| Compound | Space group | System | Theory | Remark | Result |
|---|---|---|---|---|---|
| TeI | - | two-dimensional crystal, -1.5% biaxial strain in its plane | DFT (PBEsol) | doubtful | total energy per atom referenced to zero strain 1.931 meV per atom |
| orthorhombic SiO2 | C222_1 | -1% biaxial strain in the (001) plane | CHGNet 0.3.0 (machine-learned potential) | - | total energy per atom referenced to zero strain 0.634 meV per atom; direction-averaged in-plane stress σip (positive for tension) -0.591 GPa |
| trigonal ordered W0.5Mo0.5S1.5Se0.5 | P3m1 | -4.5% uniaxial strain along [0001], other dimensions held | GFN1-xTB (tight binding) | doubtful: it relaxed to a cell whose proportions differ from the given one's by over 8% | total energy per atom referenced to zero strain 13.18 meV per atom; uniaxial stress (tension positive) -6.075 GPa |
| orthorhombic MgHf2O5 | Cmcm | -0.8% uniaxial strain along [010] | SevenNet-0 (machine-learned potential) | - | total energy per atom referenced to zero strain 0.506 meV per atom; uniaxial stress (tension positive) -1.493 GPa |
| Hg4S2SeTe | P3m1 | -1% biaxial strain in the (11-20) plane | DFT (PBE) | - | total energy per atom referenced to zero strain 1.038 meV per atom; direction-averaged in-plane stress σip (positive for tension) -0.570 GPa |
| CoNiTi2O6 | R3 | +4.5% shear strain between [1-100] and [11-20] | rigid-ion Morse (force field) | - | total energy per atom referenced to zero strain 6.556 meV per atom; τ_shear 4.445 GPa |
| wurtzite BeO | P63mc | +0.8% biaxial strain in the (10-10) plane | revPBE+D3(BJ) | - | total energy per atom referenced to zero strain 2.269 meV per atom; direction-averaged in-plane stress σip (positive for tension) 5.809 GPa |
| orthorhombic Fe2RhCo | Cmcm | -1.5% biaxial strain in the (001) plane | DFT (PBE) | doubtful | total energy per atom referenced to zero strain 6.719 meV per atom |
| monoclinic HfZrTiSiO8 | P2 | -2% biaxial strain in the (100) plane | r2SCAN meta-GGA | - | total energy per atom referenced to zero strain 7.560 meV per atom; direction-averaged in-plane stress σip (positive for tension) -4.878 GPa |
| alpha-SnO | P4/nmm | +3% biaxial strain in the (001) plane, other dimensions held | rev-vdW-DF2 | - | total energy per atom referenced to zero strain 15.47 meV per atom; direction-averaged in-plane stress σip (positive for tension) 4.582 GPa |
| Al4P3As | Pm | +1.5% biaxial strain in the (100) plane, other dimensions held | PET-OMAD-S+D3(BJ) (machine-learned potential) | - | total energy per atom referenced to zero strain 5.553 meV per atom; direction-averaged in-plane stress σip (positive for tension) 2.801 GPa |
| rhombohedral ordered HgS0.2Se0.8 | R3m | +2% uniaxial strain along [0001] | DFT (PBEsol) | - | total energy per atom referenced to zero strain 2.108 meV per atom; uniaxial stress (tension positive) 1.228 GPa |
| monoclinic TaNb2VO10 | Pm | -1.5% uniaxial strain along [100], other dimensions held | CHGNet 0.3.0 (machine-learned potential) | - | total energy per atom referenced to zero strain 1.514 meV per atom; uniaxial stress (tension positive) -2.575 GPa |
| WMo3S3Se5 | P3m1 | +3% biaxial strain in the (0001) plane | PET-MAD-S 1.6+D3(BJ) (machine-learned potential) | - | total energy per atom referenced to zero strain 23.45 meV per atom; direction-averaged in-plane stress σip (positive for tension) 6.106 GPa |
| cubic perovskite BaZrO3 | - | +1.5% biaxial strain in the (001) plane, other dimensions held | CHGNet 0.3.0 (machine-learned potential) | - | total energy per atom referenced to zero strain 7.830 meV per atom; direction-averaged in-plane stress σip (positive for tension) 5.219 GPa |
| tetragonal ordered Hf0.75Zr0.25O2 | P-42m | +2% biaxial strain in the (001) plane | PET-MAD-S 1.6 (machine-learned potential) | - | total energy per atom referenced to zero strain 16.12 meV per atom; direction-averaged in-plane stress σip (positive for tension) 11.24 GPa |
| orthorhombic MnNiGe | - | +3.6% uniaxial strain along [010] | PET-OMat-S (machine-learned potential) | - | total energy per atom referenced to zero strain 4.398 meV per atom; uniaxial stress (tension positive) 3.080 GPa |
| orthorhombic GaAl2P2As | Imm2 | +3% shear strain between [001] and [100] | CHGNet 0.3.0+D3(BJ) (machine-learned potential) | - | total energy per atom referenced to zero strain 0.926 meV per atom; τ_shear 0.355 GPa |
| rutile TiO2 | P42/mnm | +2.4% biaxial strain in the (100) plane | Buckingham (force field) | - | total energy per atom referenced to zero strain 10.79 meV per atom; direction-averaged in-plane stress σip (positive for tension) 6.965 GPa |
| rhombohedral ordered Mg0.25Cd0.125Zn0.625Se | R3m | -3% biaxial strain in the (0001) plane | CHGNet 0.3.0 (machine-learned potential) | - | total energy per atom referenced to zero strain 9.148 meV per atom; direction-averaged in-plane stress σip (positive for tension) -2.036 GPa |
| tetragonal ordered Ba0.5Sr0.5HfO3 | P4/mmm | -0.5% uniaxial strain along [001] | DFT (PBE) | - | total energy per atom referenced to zero strain 0.381 meV per atom; uniaxial stress (tension positive) -1.527 GPa |
| rhombohedral Al2O3 | R3m | +0.8% uniaxial strain along [0001] | DFT (PBE) | - | total energy per atom referenced to zero strain 0.543 meV per atom; uniaxial stress (tension positive) 2.703 GPa |
| SnSeN2S | I-4m2 | -1% uniaxial strain along [110] | WC | - | total energy per atom referenced to zero strain 0.384 meV per atom; uniaxial stress (tension positive) -1.004 GPa |
| alpha-Si3N4 | - | -1% uniaxial strain along [11-20] | PET-OMAD-S (machine-learned potential) | - | total energy per atom referenced to zero strain 1.031 meV per atom; uniaxial stress (tension positive) -3.166 GPa |